r2SCAN run on ZnSe (space group F-43m, No. 216), Sc on Zn's site at the intrinsic stacking fault on (111), charge state +1 (remark: not checked against measurements) finished: dopant segregation energy at the site closest to the fault plane, taken from the side of the polar fault with the lower dopant energy, negative values meaning segregation is favored = -0.058 eV
r2SCAN (VASP) run on Al (space group Fm-3m, No. 225), Cd on Al's site at the intrinsic stacking fault on (111) (remark: not checked against measurements) finished: segregation energy at the site closest to the fault plane (negative = bound) = -0.018 eV
PBEsol on r2SCAN geometries run on Cu (space group Fm-3m), Zn on Cu's site at the intrinsic stacking fault on (111) (remark: not checked against measurements) finished: segregation energy at the site closest to the fault plane (negative = bound) = -0.033 eV
PBEsol on r2SCAN geometries run on Rh (space group Fm-3m), S on Rh's site at the intrinsic stacking fault on (111) (remark: not checked against measurements; a lower structure may be missing) finished: segregation energy at the site closest to the fault plane (negative = bound) = -0.161 eV
PBEsol on rescaled r2SCAN geometries (VASP) run on SiC (space group P63mc, No. 186), S on C's site at the single Shockley stacking fault (3,1) on (0001), 4H, Zhdanov sequence towards the Si face, q = 0 (remark: not checked against measurements; a lower structure may be missing) finished: ΔE_seg = E(site nearest fault plane) − E(bulk hexagonal site) = -0.367 eV, segregation energy E_seg for the most favorable site near the fault (referenced to the hexagonal site in the bulk, negative values indicate attraction) = -0.533 eV
rev-vdW-DF2 run on single Ni-for-Si substitution 0.4 Å under the terminating Sc plane of ScSi(010), axes c < a < b (remark: this method missed its lab check on pure metals; reference state: run without spin, though it may be magnetic) finished: segregation energy relative to the equivalent site 5.4 Å below the surface (negative if this site is favored) = -0.21 eV
r2SCAN run on RuAl (space group Pm-3m), Cu on Al's site at the antiphase boundary on (112), with a shift of 1/2[11-1], after sliding sideways from the ideal structure (remark: not checked against measurements) finished: segregation energy at the site closest to the fault plane (negative = bound) = -0.808 eV
r2SCAN run on Mo (space group Im-3m, No. 229), Ag on Mo's site at the top of the slip by 1/2[11-1] on (112) (remark: not checked against measurements) finished: segregation energy at the site closest to the fault plane (negative = bound) = -0.968 eV
HSE06 on r2SCAN geometries run on ZnTe (space group F-43m, No. 216), Ca on Zn's site at the coherent twin boundary on (111), rotational twin, defect charge q = 0 (remark: not checked against measurements) finished: segregation energy at the site closest to the fault plane (negative = bound) = -0.031 eV, E_seg at the most stable site near the fault, negative for binding = -0.057 eV
r2SCAN (VASP) run on Au (space group Fm-3m, No. 225), interstitial H at the intrinsic stacking fault on (111) (remark: not checked against measurements) finished: E_seg at the most favorable fault site, negative for attraction to the fault = -0.034 eV
rev-vdW-DF2 run on O_Co defect 0.9 Å beneath the Co/Si-terminated (100) surface of CoSi, oxygen relaxes away from the ideal site (remark: this method missed its lab check on pure metals) finished: segregation energy relative to the equivalent site 4.3 Å below the surface (negative if this site is favored) = -2.42 eV
RPBE on rescaled rev-vdW-DF2 geometries run on single Hf-for-Ti substitution 1.3 Å under the terminating Al plane of Al3Ti(110) (remark: the same calculation in rev-vdW-DF2 missed its lab check on pure metals; reference state: run without spin, though it may be magnetic) finished: segregation energy relative to the equivalent site 4.0 Å below the surface (negative if this site is favored) = -0.02 eV
rev-vdW-DF2 run on Mo_Si in IrSi(011) (Si-terminated, top-plane site), axes chosen so that b < a < c (remark: this method missed its lab check on pure metals; reference state: a whole plane shifted sideways, so it may depend on the slab's size) finished: segregation energy relative to the equivalent site 4.5 Å below the surface (negative if this site is favored) = 0.56 eV
PBEsol on rescaled r2SCAN geometries (VASP) run on Ru (space group Fm-3m, No. 225), Pb on Ru's site at the intrinsic stacking fault on (111) (remark: not checked against measurements; the reference site may not be converged) finished: segregation energy at the site closest to the fault plane (negative = bound) = 0.977 eV, E_seg at the most stable site near the fault, negative for binding = -0.075 eV
RPBE on r2SCAN geometries run on Pt (space group Fm-3m, No. 225), Ge on Pt's site at the coherent twin boundary on (111) (remark: not checked against measurements) finished: segregation energy at the site closest to the fault plane (negative = bound) = -0.031 eV
RPBE on r2SCAN geometries run on Al3Sc (space group Pm-3m, No. 221), Fe on Sc's site at the antiphase boundary on (111), R = 1/2[1-10] (remark: not checked against measurements; the reference site may not be converged) finished: segregation energy at the site closest to the fault plane (negative = bound) = -0.553 eV
RPBE on r2SCAN geometries run on W (space group Im-3m), Cr on W's site at the top of the slip by 1/2[11-1] on (112) (remark: not checked against measurements) finished: segregation energy at the site closest to the fault plane (negative = bound) = -0.249 eV
HSE06 on r2SCAN geometries run on AlN (space group P63mc, No. 186), Si on N's site at the I2 stacking fault on (0001), charge state -1 (remark: not checked against measurements) finished: dopant segregation energy at the site closest to the fault plane, taken from the side of the polar fault with the lower dopant energy, negative values meaning segregation is favored = -0.057 eV, minimum segregation energy over sites near the planar fault, for the side of the polar fault on which the defect has the lower energy, negative if bound to the fault = -0.199 eV
r2SCAN (VASP) run on GaP (space group F-43m, No. 216), In on Ga's site at the coherent twin boundary on (111), rotational twin, defect charge q = 0 (remark: not checked against measurements) finished: segregation energy at the site closest to the fault plane (negative = bound) = -0.028 eV
r2SCAN run on Ir (space group Fm-3m, No. 225), Y on Ir's site at the top of the slip by 1/6[11-2] on (111) (remark: not checked against measurements) finished: segregation energy at the site closest to the fault plane (negative = bound) = -0.484 eV, change in fault energy per 1% of sites, estimated for a dilute random solid solution = -28.9 mJ/m²
PBEsol on r2SCAN geometries run on C (space group Fd-3m, No. 227), interstitial He at the coherent twin boundary on (111), charge state 0 (remark: not checked against measurements) finished: E_seg at the most favorable fault site, negative for attraction to the fault = -1.396 eV
r2SCAN run on GaN (space group P63mc, No. 186), Sb on Ga's site at the prismatic stacking fault on (11-20), fault vector 1/2[1-101], defect charge q = 0 (remark: not checked against measurements) finished: segregation energy at the site closest to the fault plane (negative = bound) = -1.602 eV
HSE06 on r2SCAN geometries (VASP) run on Ge (space group P63/mmc), P on Ge's site at the I3 (T2) stacking fault on (0001), charge +1 (remark: not checked against measurements) finished: segregation energy at the site closest to the fault plane (negative = bound) = 0.002 eV, E_seg at the most stable site near the fault, negative for binding = 0.001 eV
r2SCAN (VASP) run on GaAs (space group F-43m), Sb on As's site at the antiphase boundary on (110), after sliding sideways from the ideal structure, charge 0 (remark: not checked against measurements; the reference site may not be converged) finished: segregation energy at the site closest to the fault plane (negative = bound) = -0.212 eV
HSE06 on r2SCAN geometries run on ZnO (space group P63mc), Cd on Zn's site at the prismatic stacking fault on (11-20), with a shift of 1/2[1-101], charge 0 (remark: not checked against measurements) finished: segregation energy at the site closest to the fault plane (negative = bound) = -0.115 eV
PBEsol on r2SCAN geometries run on Si (space group Fd-3m, No. 227), interstitial Cr at the intrinsic stacking fault on (111), charge state +1 (remark: not checked against measurements) finished: E_seg at the most favorable fault site, negative for attraction to the fault = 0.107 eV, E_seg at the most stable site near the fault, negative for binding = -0.008 eV
PBEsol on rescaled r2SCAN geometries (VASP) run on InAs (space group F-43m, No. 216), Ca on In's site at the intrinsic stacking fault on (111), charge state -1 (remark: not checked against measurements; uncertain by about 0.005 eV from the potential step across the fault) finished: dopant segregation energy at the site closest to the fault plane, taken from the side of the polar fault with the lower dopant energy, negative values meaning segregation is favored = -0.073 eV
BEEF-vdW on rescaled rev-vdW-DF2 geometries run on single C-for-Ni substitution 1.4 Å under the terminating Al plane of NiAl(100), carbon relaxes away from the ideal site (remark: the same calculation in rev-vdW-DF2 missed its lab check on pure metals; reference state: run without spin, though it may be magnetic) finished: segregation energy relative to the equivalent site 4.3 Å below the surface (negative if this site is favored) = -2.56 eV
HSE06 on r2SCAN geometries run on InN (space group P63mc, No. 186), N vacancy at the inversion domain boundary of the type IDB* on (10-10), charge state +1 (remark: not checked against measurements) finished: segregation energy at the site closest to the fault plane (negative = bound) = -0.195 eV
PBEsol on rescaled r2SCAN geometries (VASP) run on InSb (space group F-43m, No. 216), Te on Sb's site at the intrinsic stacking fault on (111), charge state +1 (remark: not checked against measurements; uncertain by about 0.005 eV from the potential step across the fault) finished: dopant segregation energy at the site closest to the fault plane, taken from the side of the polar fault with the lower dopant energy, negative values meaning segregation is favored = -0.023 eV
PBEsol on rescaled r2SCAN geometries (VASP) run on Ag (space group Fm-3m, No. 225), Sn on Ag's site at the intrinsic stacking fault on (111) (remark: not checked against measurements) finished: segregation energy at the site closest to the fault plane (negative = bound) = -0.063 eV
RPBE on rescaled rev-vdW-DF2 geometries run on F_Si defect 2.6 Å beneath the Si/Ti-terminated (0001) surface of Ti5Si3, fluorine relaxes away from the ideal site (remark: the same calculation in rev-vdW-DF2 missed its lab check on pure metals; reference state: run without spin, though it may be magnetic) finished: segregation energy relative to the equivalent site 5.1 Å below the surface (negative if this site is favored) = -0.14 eV